First-principles data

r2SCAN gives BaSe2S in P-421m an ion-clamped dielectric constant (r²SCAN) of 6.21.